HSE06+SOC predicts that the junction between Si and Ge grown on Ge(001) has a band offset CBM(Ge) − CBM(Si) of 0.769 eV, a band offset VBM(Si) − VBM(Ge) of -0.522 eV, a theoretical band gap of Si of 0.469 eV and a theoretical band gap of Ge of 0.716 eV. When the interface of Si with Ge is measured, the conduction band offset is 0.12 eV (Si's edge is the higher, 298 K, n-n heterojunction, Ge grown on cleaved Si, capacitance-voltage) and the valence band offset is 0.83 eV (Ge's edge is the higher, (100) face, pseudomorphic, strained Ge on Si substrate, X-ray photoelectron spectroscopy).
r²SCAN+rVV10 with HSE06 band edges gives As2O5 (100) [P212121] grown on AlP (100) [F-43m] a band offset VBM(As2O5) − VBM(AlP) of -3.43 eV and a band offset CBM(As2O5) − CBM(AlP) of -1.90 eV.
r²SCAN+rVV10 with HSE06 band edges gives Ga2S3 (010) [Cc] with a Zr (0001) [P63/mmc] overlayer (remark: this method failed a lab check: a barrier's change between two metals on one substrate) an n-type SBH of 1.39 eV and a p-type SBH of 1.59 eV.
r²SCAN+rVV10 predicts that AgAlTe2 (110) [I-42d] grown on CdZnTe2 (112) [P-4m2] [zincblende (110)], coincidence cell 2 (remark: not checked against measurements) has a band offset VBM(AgAlTe2) − VBM(CdZnTe2) of 0.00 eV and a band offset CBM(AgAlTe2) − CBM(CdZnTe2) of 0.46 eV.
r²SCAN+rVV10 predicts that LuPd (111) [Pm-3m] on As2Te3 (100) [C2/m] (remark: this method failed a lab check: work of separation) has a work of separation per unit area of 2.47 J/m².
r²SCAN+rVV10 with HSE06 band edges predicts that MoS2 (0001) [P63/mmc] with a Ti5Al2C3 (0001) [R-3m] overlayer (remark: this method failed a lab check: a barrier's change between two metals on one substrate) has an n-type SBH of 0.52 eV and a p-type SBH of 0.93 eV.
r²SCAN+rVV10 gives P41212 Ti5Si4(100) on P-3m1 La2O2S(0001) a shortest distance across the interface of 1.83 Å and an interfacial dipole energy of 1.63 eV.
r²SCAN+rVV10 gives Pt(001) on IrO2(100) (rutile structure) an interface separation energy of 2.63 J/m², a W_ad (capped at 2γ_metal) of 2.63 J/m², a θ_c of 87 deg and a vertical distance across the interface of 1.38 Å.
DFT (r2SCAN) predicts that the amorphous La0.5Si0.5O1.5N0.17/Si interface (remark: a learned potential made the glass; this method failed its lab check) has an insulator mass density ρ of 4.542 g/cc and an insulator ε_∞ of 3.341.
DFT (r2SCAN) predicts that interstitial bromine at the interface of germanium grown on (001)-oriented silicon (1.69×10¹⁴ atoms/cm²) has a relative energy of an interstitial in bulk silicon (main interface site as zero) of 0.24 eV, an energy at an interstitial site in the interface with respect to the main interfacial site of 0.00 eV and a relative energy of an interstitial in bulk germanium (main interface site as zero) of 1.49 eV.
HSE06+SOC gives the junction between CdZnO (25% Cd) and CdZnO (12.5% Cd) grown on Cd0.25Zn0.75O(10−10) a band offset CBM(Cd0.125Zn0.875O) − CBM(Cd0.25Zn0.75O) of 0.198 eV, a theoretical band gap of Cd0.25Zn0.75O of 1.901 eV and a theoretical band gap of Cd0.125Zn0.875O of 2.079 eV.
r²SCAN+rVV10 with HSE06 band edges predicts that P63/mmc Tb(10-10) on F-43m GaAs(100) (remark: this method failed a lab check: a barrier's change between two metals on one substrate; 4f levels left out) has an n-type SBH of 0.70 eV and a p-type SBH of 0.61 eV. As measured, Tb on GaAs has a Schottky barrier for electrons of 0.84 eV (single crystal, (100) face, n-type, I-V).
DFT (r2SCAN) predicts that crystalline Zr3Nb on amorphous ZrO2 with 7 O/nm² between them (remark: a learned potential made the glass; this method failed its lab check) has a Φ_m,eff of 3.501 eV.
DFT (r2SCAN) predicts that HfN on H-terminated diamond(111) has an interfacial energy γ of 0.11 J/m².
DFT (r2SCAN) gives the interface between crystalline Ir3Pt and amorphous ZrO2 (remark: a learned potential made the glass) a vacuum work function of the separated metal slab of 5.601 eV and a work per unit area to separate the interface without relaxation of 1.344 J/m².
r²SCAN+rVV10 predicts that TaN (100) [Fm-3m] on Ga2AsP (100) [P-4m2] [zincblende (110)] (remark: this method failed a lab check: work of separation) has a work of separation per unit area of 1.49 J/m².
DFT (r2SCAN) predicts that the interface between crystalline PdRu and amorphous HfSiO4, with 4.5 interfacial O atoms per nm² (remark: a learned potential made the glass; this method failed its lab check) has a Φ_m,eff of 5.750 eV.
r²SCAN+rVV10 gives P-6m2 MoP(0001) on Cmc21 SrBi2Ta2O9(110) (remark: this method failed a lab check: work of separation) a work of separation per unit area of 2.20 J/m².
r²SCAN+rVV10 gives Nb5Te4 (110) [I4/m] on LaAlO3 (10-14) [R-3c] (remark: this method failed a lab check: work of separation) a work of separation per unit area of 0.63 J/m².
r²SCAN+rVV10 with HSE06 band edges predicts that LiRhO2 (0001) [R-3m] with a NbB2 (0001) [P6/mmm] overlayer (remark: this method failed a lab check: a barrier's change between two metals on one substrate) has an n-type SBH of 0.68 eV and a p-type SBH of 2.70 eV.
a dielectric-dependent hybrid+SOC predicts that β-Al0.75Ga1.25O3/β-Al0.5Ga1.5O3 on β-Ga2O3(001) (remark: this method failed a lab check: barrier for holes) has a band offset VBM(β-Al0.75Ga1.25O3) − VBM(β-Al0.5Ga1.5O3) of -0.094 eV.
r²SCAN+rVV10 predicts that Co2Si (001) [Pnma] on As2Se3 (010) [P21/c] (remark: this method failed a lab check: work of separation) has a work of separation per unit area of 1.97 J/m².
r²SCAN with HSE06 band edges predicts that the interface between Zr3Al and amorphous Al2O3 (remark: a learned potential made the glass; doubtful) has a p-type SBH of 4.75 eV.
r²SCAN+rVV10 predicts that P4/mmm K2PtCl4(201) on Pmc21 InGaN2(110) [wurtzite (10-10)] has a work of separation per unit area of 0.52 J/m², a shortest distance across the interface of 2.59 Å and an interfacial dipole energy of -1.21 eV.